DFT results

## 4H-CSi, Ga–O complex (Ga_{Si}–O_{i}), energetically preferred configuration in each charge state
HSE06 hybrid DFT results
remark: the pair may not be bound; not checked against measurements
change in formation energy at a hydrostatic volume change of -1.5% (charge -1, Fermi level at the valence band top): 320 meV
change in formation energy at a hydrostatic volume change of +1.5% (charge -1, Fermi level at the valence band top): -313 meV
change in formation energy at -2% biaxial strain in the (001) plane (charge -1, Fermi level at the valence band top): 907 meV
change in formation energy at +2% biaxial strain in the (001) plane (charge -1, Fermi level at the valence band top): -1042 meV
change in formation energy at -1% strain under uniaxial stress along [100] in the most favourable orientation (charge -1, Fermi level at the valence band top): -8 meV
change in formation energy at +1% strain under uniaxial stress along [100] in the most favourable orientation (charge -1, Fermi level at the valence band top): -294 meV

## HfZrO4 (Pc), Ga on Hf's site next to Ti on Hf's site, an ordered alloy, in its lowest form at each charge
HSE06 hybrid DFT results
remark: not checked against measurements
change in formation energy at a hydrostatic volume change of -1.5% (charge -1, Fermi level at the valence band top): -61 meV
change in formation energy at a hydrostatic volume change of +1.5% (charge -1, Fermi level at the valence band top): 21 meV
change in formation energy at -2% biaxial strain in the (001) plane (charge -1, Fermi level at the valence band top): -198 meV
change in formation energy at +2% biaxial strain in the (001) plane (charge -1, Fermi level at the valence band top): -141 meV
change in formation energy at -1% strain under uniaxial stress along [100] (charge -1, Fermi level at the valence band top): 13 meV
change in formation energy at +1% strain under uniaxial stress along [100] (charge -1, Fermi level at the valence band top): -45 meV

## theta-Al2O3, Hf–Si complex (Hf_{Al}–Si_{Al}), energetically preferred configuration in each charge state
HSE06 hybrid DFT results
remark: not checked against measurements
change in formation energy at a hydrostatic volume change of -1.5% (charge -2, Fermi level at the valence band top): 293 meV
change in formation energy at a hydrostatic volume change of +1.5% (charge -2, Fermi level at the valence band top): -295 meV
change in formation energy at -2% biaxial strain in the (001) plane (charge -2, Fermi level at the valence band top): 311 meV
change in formation energy at +2% biaxial strain in the (001) plane (charge -2, Fermi level at the valence band top): -289 meV
change in formation energy at -1% strain under uniaxial stress along [100] (charge -2, Fermi level at the valence band top): -2 meV
change in formation energy at +1% strain under uniaxial stress along [100] (charge -2, Fermi level at the valence band top): 6 meV